orthorhombic Ir6RhTi5 (Immm), Ir-193 Mossbauer data
functional: r2SCAN
site-averaged isomer shift δIS (rel. to Ir metal): 1.05 mm/s

hexagonal InIrLa (P-62m), Ir-193 Mossbauer data
functional: r2SCAN
site-averaged isomer shift δIS (rel. to Ir metal): 1.17 mm/s

tetragonal Ca2Ga3GeIr4 (P-4m2), Ir-193 Mossbauer data
functional: r2SCAN
site-averaged isomer shift δIS (rel. to Ir metal): 0.46 mm/s

tetragonal HfIr4La2Si3 (P-4m2), Ir-193 Mossbauer data
functional: r2SCAN
site-averaged isomer shift δIS (rel. to Ir metal): 0.79 mm/s

tetragonal Ca2Ga3Ir4Mn (P-4m2), Ir-193 Mossbauer data
functional: r2SCAN
site-averaged isomer shift δIS (rel. to Ir metal): 0.57 mm/s

tetragonal Al2CoCrIr2V2 (P-4m2), Ir-193 Mossbauer data
functional: r2SCAN
site-averaged isomer shift δIS (rel. to Ir metal): 1.10 mm/s

TaIr3Ga2 (P4/mmm), 193Ir Mössbauer spectrum
functional: r2SCAN
site-averaged isomer shift δIS (rel. to Ir metal): -0.32 mm/s

MoCoIr2 (Ama2), 193Ir Mössbauer spectrum
functional: r2SCAN
site-averaged isomer shift δIS (rel. to Ir metal): 0.94 mm/s

W2Ir9Pt (P4/mmm), 193Ir Mössbauer spectrum
functional: r2SCAN
site-averaged isomer shift δIS (rel. to Ir metal): 0.23 mm/s

orthorhombic CaIr2La4 (Ima2), Ir-193 Mossbauer data
functional: r2SCAN
site-averaged isomer shift δIS (rel. to Ir metal): 2.97 mm/s

tetragonal Ca2Ge3Ir4Ni (P-4m2), Ir-193 Mossbauer data
functional: r2SCAN
site-averaged isomer shift δIS (rel. to Ir metal): 0.16 mm/s

tetragonal GaGe3Ir4Sr2 (P-4m2), Ir-193 Mossbauer data
functional: r2SCAN
site-averaged isomer shift δIS (rel. to Ir metal): 0.21 mm/s

tetragonal Ga2InIr3 (P4/mmm), Ir-193 Mossbauer data
functional: r2SCAN
site-averaged isomer shift δIS (rel. to Ir metal): -1.23 mm/s

Sc2Rh3Ir3B4 (P2/m), 193Ir Mössbauer spectrum
functional: r2SCAN
site-averaged isomer shift δIS (rel. to Ir metal): -0.03 mm/s

tetragonal Ca2FeGe4Ir3 (P-4m2), Ir-193 Mossbauer data
functional: r2SCAN
site-averaged isomer shift δIS (rel. to Ir metal): 0.58 mm/s

orthorhombic CuIr2Zr3 (Cmmm), Ir-193 Mossbauer data
functional: r2SCAN
site-averaged isomer shift δIS (rel. to Ir metal): 1.77 mm/s

cubic Ir5PtS8 (F-43m), Ir-193 Mossbauer data
functional: r2SCAN
site-averaged isomer shift δIS (rel. to Ir metal): -0.49 mm/s

orthorhombic Ir5MnZr6 (Cmmm), Ir-193 Mossbauer data
functional: r2SCAN
site-averaged isomer shift δIS (rel. to Ir metal): 1.68 mm/s

tetragonal Ir9TiZr2 (P4/mmm), Ir-193 Mossbauer data
functional: r2SCAN
site-averaged isomer shift δIS (rel. to Ir metal): 0.65 mm/s

cubic Ga16Ir7Ti6 (Fm-3m), Ir-193 Mossbauer data
functional: r2SCAN
site-averaged isomer shift δIS (rel. to Ir metal): 0.08 mm/s

monoclinic Ir3PdSi4 (Pm), Ir-193 Mossbauer data
functional: r2SCAN
site-averaged isomer shift δIS (rel. to Ir metal): -0.23 mm/s

CaIr2Al2 (P4/nmm), 193Ir Mössbauer spectrum
functional: r2SCAN
site-averaged isomer shift δIS (rel. to Ir metal): 1.12 mm/s

Y2Ir3ZnGa4 (P-4m2), 193Ir Mössbauer spectrum
functional: r2SCAN
site-averaged isomer shift δIS (rel. to Ir metal): 0.81 mm/s

tetragonal Al2FeIr2NiZr2 (P-4m2), Ir-193 Mossbauer data
functional: r2SCAN
site-averaged isomer shift δIS (rel. to Ir metal): 1.16 mm/s

tetragonal Fe4Ir5Zn (P4/mmm), Ir-193 Mossbauer data
functional: r2SCAN
site-averaged isomer shift δIS (rel. to Ir metal): -0.12 mm/s

triclinic Co4Ir3 (P-1), Ir-193 Mossbauer data
functional: r2SCAN
site-averaged isomer shift δIS (rel. to Ir metal): 0.44 mm/s

tetragonal Ir5Ta4Ti (P4/mmm), Ir-193 Mossbauer data
functional: r2SCAN
site-averaged isomer shift δIS (rel. to Ir metal): 0.99 mm/s

cubic Ge6Ir7Sc4 (Im-3m), Ir-193 Mossbauer data
functional: r2SCAN
site-averaged isomer shift δIS (rel. to Ir metal): -0.19 mm/s

tetragonal IrMoZn (P4mm), Ir-193 Mossbauer data
functional: r2SCAN
site-averaged isomer shift δIS (rel. to Ir metal): 0.75 mm/s

Sr2Ir3AuGa4 (P-4m2), 193Ir Mössbauer spectrum
functional: r2SCAN
site-averaged isomer shift δIS (rel. to Ir metal): 0.66 mm/s

tetragonal Ir9Mn2Ni (P4/mmm), Ir-193 Mossbauer data
functional: r2SCAN
site-averaged isomer shift δIS (rel. to Ir metal): 0.42 mm/s

orthorhombic CoIr2Ti3 (Cmmm), Ir-193 Mossbauer data
functional: r2SCAN
site-averaged isomer shift δIS (rel. to Ir metal): 1.54 mm/s